Computed values

formula	symmetry	system	functional	remark	result
PdNb2Te6	-	ultrathin sheet	r2SCAN	-	density of states within about 0.2 eV of the Fermi level 0.264 states/eV per atom
Ta2MoOs	Fm-3m	+3% biaxial strain in the (001) plane, other dimensions held	PBEsol	-	density of states within about 0.2 eV of the Fermi level 0.284 states/eV per atom; mean Fermi velocity 4.892 10⁵ m/s; energy relative to the unstrained cell 56.56 meV/atom; mean in-plane stress, positive in tension 17.71 GPa
CrTaTe4	No. 10	+2% uniaxial strain along [010]	LDA	-	density of states within about 0.2 eV of the Fermi level 0.483 states/eV per atom; spin polarisation near the Fermi level 1.88 %; largest spin moment on one atom 2.466 μB
Zr2TiN3	No. 164	-	RPBE	-	density of states within about 0.2 eV of the Fermi level 0.341 states/eV per atom
CdGe2SnO5	No. 156	-	LDA	doubtful: it relaxed to a cell whose proportions differ from the given one's by over 8%	density of states within about 0.2 eV of the Fermi level 0.084 states/eV per atom
SnBiSbS4	No. 160	on the lattice of SnBiSbSe4	LDA	doubtful	density of states within about 0.2 eV of the Fermi level 0.098 states/eV per atom
AlB2-type TaB2	P6/mmm	+3.38% shear strain between [11-20] and [1-100]	PBE	-	density of states within about 0.2 eV of the Fermi level 0.343 states/eV per atom; mean Fermi velocity 8.500 10⁵ m/s; energy relative to the unstrained cell 7.396 meV/atom; shear stress 7.440 GPa
LiAc4HgGe2	R-3m	+3% uniaxial strain along [0001]	PBEsol	-	density of states within about 0.2 eV of the Fermi level 0.914 states/eV per atom; energy relative to the unstrained cell 3.953 meV/atom; uniaxial stress, positive in tension 1.397 GPa
TiCo	P4/nmm	-	PBEsol	-	density of states within about 0.2 eV of the Fermi level 1.170 states/eV per atom; mean Fermi velocity 2.072 10⁵ m/s; spin polarisation near the Fermi level -10.72 %; largest spin moment on one atom 0.980 μB
WC-type NbN	P-6m2	+2% uniaxial strain along [1-100]	PBEsol	-	density of states within about 0.2 eV of the Fermi level 0.119 states/eV per atom; energy relative to the unstrained cell 6.527 meV/atom; uniaxial stress, positive in tension 9.997 GPa
beta-SrSi2	I41/amd	-1.2% uniaxial strain along [001]	MS2	-	density of states within about 0.2 eV of the Fermi level 0.282 states/eV per atom
InAgAu2Sn2	No. 71	on the lattice of InCuAu2Sn2	PBE	-	density of states within about 0.2 eV of the Fermi level 0.379 states/eV per atom